Calculated properties

We ran mBEEF on ordered W0.25Mo0.75SSe0.5Te0.5 [P3m1, No. 156] (P3m1 configuration, 4% heteroatomic pairs) (remark: doubtful: it includes the strain energy of another functional's geometry) and found that its ΔE relative to the P3m1 ordered structure (0% unlike pairs) is 0.305 meV per atom. We ran GAM on Mo2WS2Se2Te2 [P3m1, No. 156] (P3m1 configuration, 8% heteroatomic pairs) (remark: doubtful: it includes the strain energy of another functional's geometry) and found that its ΔE relative to the P3m1 ordered structure (0% unlike pairs) is -0.456 meV per atom.